Within HSEsol, Hf₆PdIn₂ (P-62m) is found to have a mean density of states in a window of roughly ±0.4 eV centred on EF of 0.660 states/eV per atom.
Within PBEsol, SrPd₁₂ (Immm) (remark: doubtful: it relaxed to a cell whose proportions differ from the given one's by over 8%) is found to have a mean density of states in a window of roughly ±0.4 eV centred on EF of 1.355 states/eV per atom.
Within r²SCAN, a (100)-oriented surface of MoNi₂Si₂ (P4/mbm) (16.8 Å thin film) is found to have a vacuum work function of 5.19 eV.
Within HSE06, a (010)-oriented surface of Ca₂Cu₂Si (C2/c) (11.0 Å thin film) (remark: doubtful: it includes the strain energy of another functional's geometry) is found to have a γ_surf of 0.84 J/m2.
Within PBEsol, a neutral Ag-site vacancy in Mo₃Ag (Cmmm) (36-atom supercell) is found to have a mean density of states in a window of roughly ±0.4 eV centred on EF of 0.714 states/eV per atom.
A (100)-oriented surface of LaIr₂B₂C (I4/mmm) (9.6 Å thin film) was studied in HSE06, where its computed band gap Eg equals 0.00 eV.
Within MACE-MPA-0 (machine-learned potential), a (10-10)-oriented surface of MnCoGe (P-62m) (15.8 Å thin film) is found to have a γ_surf of 1.73 J/m2.
Within r2SCAN+rVV10, Mn substituting for Bi in rhombohedral BiFeO3 (R3c) (1 in 6) is found to have a substitutional energy of -0.47 eV.
Within HSE06, a (110)-oriented surface of YCuSi₃ (P2/m) (8.4 Å thin film) is found to have a computed band gap Eg of 0.00 eV.
A neutral Hf-site vacancy in ScHf₂Ir₉ (P4/mmm) (24-atom supercell) was studied in rMS-RPBEl, where its mean density of states in a window of roughly ±0.4 eV centred on EF equals 0.895 states/eV per atom.
A Ga-on-In substitution in Mg₃RhIn₃ (P6₃/mmc) (substitution level 1/12) was studied in r²SCAN, where its mean density of states in a window of roughly ±0.4 eV centred on EF equals 0.354 states/eV per atom.
Within HSE06, a neutral O vacancy (site 3 of 4) in Ba2Ti5O9 (P4/mmm) (32-atom cell, from the pure elements) (remark: doubtful: it includes the strain energy of another functional's geometry) is found to have an E_form of 5.46 eV.
YLuAu₆ (Pmm2) was studied in PET-OMat-S (machine-learned potential), where its V/N equals 19.7 Å3/atom.
Within r2SCAN+rVV10, Ca3NiAl3Si2 (P-62m) is found to have a formation energy per atom of -0.49 eV/atom.
FeIr6Pt (P4/mmm) was studied in PBEsol, where its cell parameter a equals 3.814 Å and its unit-cell parameter c equals 7.596 Å.
Neutral Ge on the Si site (site 2 of 5) in W₃MoGeSi₇ (Imm2) (36-atom host supercell, chemical potentials taken from the elemental phases) was studied in r2SCAN+SOC (remark: doubtful: it includes the strain energy of another functional's geometry), where its E_form equals 0.76 eV.
A (11-20)-oriented surface of NiSnBi (R-3m) (6.4 Å thin film) was studied in HSE06, where its computed band gap Eg equals 0.00 eV.
Within LDA, Ta₄N₅ (I4/m) is found to have a mean density of states in a window of roughly ±0.4 eV centred on EF of 0.200 states/eV per atom.
A Pb-on-Cu substitution (site 2 of 2) in permingeatite (Cu₃SbSe₄) (8.33% Pb doping) was studied in r2SCAN+rVV10, where its mean density of states in a window of roughly ±0.4 eV centred on EF equals 0.395 states/eV per atom.
Within HSE06, a C-on-N substitution (next to 1 Al and 3 Ga) in Ga₃AlN₄ (Pmm2) (substitution level 1/16) is found to have a computed widest band gap in the vicinity of the Fermi level of 1.925 eV, a computed HOMO-LUMO energy gap ΔEHL of 0.893 eV, a total spin magnetic moment of the cell of 1 Bohr magnetons and a maximum spin magnetic moment on a single atom of 0.434 Bohr magnetons. In the lab, Al0.25Ga0.75N (alloy, amorphous) shows an optical gap of 4.1 eV (film, from transmission cutoff near 300 nm, UV-visible transmission).
Zn substituting for Ga in Zr6AuGa (Pm-3) (1 in 4) was studied in r²SCAN, where its cell parameter a equals 5.496 Å, its average bond length at the dopant site (12 nearest neighbors) equals 3.077 Å and its per-atom volume change ΔV/V0 equals 0.015 %.
Neutral Al on the P site (next to 4 Al) in GaAl₃P₂As₂ (P3m1) (32-atom host supercell, chemical potentials taken from the elemental phases) was studied in PBEsol (remark: doubtful), where its E_form equals 3.85 eV.
Within PET-MAD-S 1.6 (machine-learned potential), CaYPS (R3m) is found to have a Hill-averaged shear modulus GH of 43.57 GPa, a Young's modulus (Voigt–Reuss–Hill average) of 106.2 GPa, a VRH Poisson's ratio of 0.218, a speed of sound (longitudinal, polycrystalline) of 5.969 km s⁻¹, a shear sound speed (polycrystalline) of 3.584 km s⁻¹ and a Debye temperature from elastic wave velocities of 412.1 K.
A (110)-oriented surface of Hf₅CuZn₄ (P4/mmm) (9.2 Å thin film) was studied in r²SCAN, where its mean nearest-neighbour (NN) spacing equals 2.788 Å, its extent of the slab's atomic coordinates along the surface normal equals 7.051 Å and its shortest interatomic distance equals 2.644 Å.